Q: What does r2SCAN shifted to the HSE06 gap give for Cs$_2$BaOsO$_6$ (space group No. 225)?
A: The direct absorption at 589 nm is 0.00 per μm and the efficiency of an ideal solar cell 0.5 μm thick by direct absorption is 8.1 %.

Task: estimate the r2SCAN meta-GGA result for Mg2Rh3Sn (space group P-3m1).
Answer: states at Fermi level with spin-orbit coupling 0.23 per eV per atom

Task: estimate the r2SCAN+U shifted to the HSE06 gap result for CaNi$_2$O$_3$(O$_2$) (space group No. 59).
Answer: refractive index at long wavelengths 2.37, electronic permittivity 5.63, refractive index at 589 nm 2.58, birefringence at long wavelengths 0.799, birefringence at 589 nm 1.113 and onset of direct absorption at 1 per μm 1.90 eV

Q: What does r2SCAN meta-GGA give for Au$_6$ZnGa$_2$ (space group No. 12)?
A: The quadrupole coupling size (Ga) is 21.5 MHz and the highest NQR line (Ga) is 10.8 MHz.

Task: estimate the r2SCAN meta-GGA result for La$_2$Pt$_3$Ga$_6$ (space group No. 189).
Answer: bulk modulus 102 GPa

Q: What does r2SCAN meta-GGA give for NaTl$_3$Tc$_2$O$_8$ (space group No. 12)?
A: The mean Bader charge (Na) is 0.90 e, the mean Bader charge (Tl) is 0.81 e, the mean Bader charge (Tc) is 2.34 e and the mean Bader charge (O) is -1.00 e.

Task: estimate the r2SCAN+U shifted to the HSE06 gap result for Cs$_7$Fe$_4$F$_{15}$ (space group No. 14).
Answer: refractive index at long wavelengths 1.55, electronic permittivity 2.41, refractive index at 589 nm 1.56, birefringence at long wavelengths 0.006, birefringence at 589 nm 0.007 and Abbe number 63

Task: estimate the r2SCAN+rVV10 result for C8H10Cd2N4O10S (space group P-1).
Answer: elastic constant (C44) 14.3 GPa, elastic constant (C55) 10.4 GPa, elastic constant (C66) 4.7 GPa, elastic constant (C14) -8.4 GPa, elastic constant (C15) 0.4 GPa and elastic constant (C16) 0.0 GPa